Simulation summary

- wurtzite ZnS in P63mc, (10-10) surface, 13.1 Å film: PBE+D3 E_vac − E_CBM 3.60 eV; vs measured: ZnS (phase not stated): electron affinity = 3.9 eV (300 K)
- monoclinic ZnSiPAs (010) in Cc, no. 9, 7.7 Å thin film: HSE06@PBE E_vac − E_CBM 4.31 eV
- trigonal InGaP2 (11-20) in P3m1, no. 156, 8.0 Å thin film: GGA-PBEsol E_vac − E_CBM 3.81 eV
- HfTeS, free-standing 2D crystal: GGA-PBEsol E_vac − E_CBM 4.93 eV
- monoclinic InGaN2 (010) in Cm, no. 8, 6.7 Å thin film: HSE06@PBE E_vac − E_CBM 4.39 eV
- hexagonal tungsten trioxide (11-20) in P6/mmm, no. 191, 8.6 Å thin film: GGA-PBE E_vac − E_CBM 6.12 eV; vs measured: WO3 (P21/c): electron affinity = 6.4 eV
- monoclinic WMoSe4 in C2/m, no. 12, free-standing 2D crystal, 3L: PBE+D3(BJ) E_vac − E_CBM 3.94 eV
- Cd2SeTe in P3m1, (11-20) surface, 6.8 Å film: HSE06@PBE E_vac − E_CBM 3.79 eV
- orthorhombic Cd2ZnSeTe2 (010) in Imm2, no. 44, 8.7 Å thin film: GGA-PBEsol E_vac − E_CBM 3.98 eV
- trigonal GaAlAs2 (11-20) in P3m1, no. 156, 8.0 Å thin film: PBE+D3 E_vac − E_CBM 3.77 eV
- rhombohedral B2NP (11-20) in R3m, no. 160, 8.7 Å thin film: HSE03 E_vac − E_CBM 4.26 eV
- monoclinic Mo2SSe3 in P2_1/m, no. 11, free-standing 2D crystal, 1L nanosheet: vdW-DF (remark: doubtful) E_vac − E_CBM 3.88 eV